DFT results

Within r2SCAN+rVV10, a self-trapped electron polaron in orthorhombic ScAsS3 [Pnma] (remark: no self-trapped carrier was found) is found to have a polaron binding energy of 0.00 eV.
A self-trapped hole (STH) in trigonal BiB2O4F [P3_2] was studied in r2SCAN, where its polaron binding energy equals 0.90 eV, its trap level above the valence band edge equals 2.33 eV and its structural distortion energy ΔE_dist equals 1.43 eV.
A self-trapped hole (STH) in rhombohedral LaSb5O12 [R-3m] was studied in r2SCAN, where its polaron binding energy equals 0.42 eV, its trap level above the valence band edge equals 1.52 eV, its structural distortion energy ΔE_dist equals 1.10 eV and its hopping barrier equals 0.22 eV.
Within r2SCAN+rVV10, a self-trapped hole (STH) in orthorhombic BaYCuTe2Se [Cmcm] (remark: no self-trapped carrier was found) is found to have a polaron binding energy of 0.00 eV.
A self-trapped electron polaron in monoclinic Cu2MgSiSe3S [Cm] was studied in r2SCAN (remark: no self-trapped carrier was found), where its polaron binding energy equals 0.00 eV.
Within r2SCAN, a self-trapped hole (STH) in monoclinic Sr6Y2Ga4O15 [C2] is found to have a polaron binding energy of 1.14 eV, a trap level above the valence band edge of 2.52 eV and a structural distortion energy ΔE_dist of 1.38 eV.
Within r2SCAN, a self-trapped hole (STH) in orthorhombic Ca2Ge (remark: no self-trapped carrier was found) is found to have a polaron binding energy of 0.00 eV.
Within r2SCAN, a self-trapped hole (STH) in orthorhombic Y2ZnS4 [Pnma] (remark: no self-trapped carrier was found) is found to have a polaron binding energy of 0.00 eV.